Computed values

According to HISS, Cl on O's site in amorphous InGaZnO4 of low density (5.24 g/cm³) (mean over sites) (remark: a learned potential made the glass; not checked against measurements) has a reaction energy of filling the O vacancy (negative if favourable) (from ½Cl2, charge 0 when empty and +1 when filled, Fermi level at the conduction band minimum) of -2.13 eV and a reaction energy of filling the O vacancy (negative if favourable) (from ½Cl2, charge +2 when empty and +1 when filled, Fermi level at the conduction band minimum) of -3.15 eV.